Simulation summary

HSE06 run on wurtzite GaN (P63mc), Li on Ga's site, charge -2 finished: nearest-neighbor Li–N distance (3 N atoms) = 2.02 angstrom, stretching force constant between lithium and each of its 3 nearest nitrogen atoms = 1.9 eV/Å², d(Li–N) for the 4th nearest N atom = 2.05 angstrom, Li–N stretching force constant for the 4th nearest N atom = 1.6 eV/Å²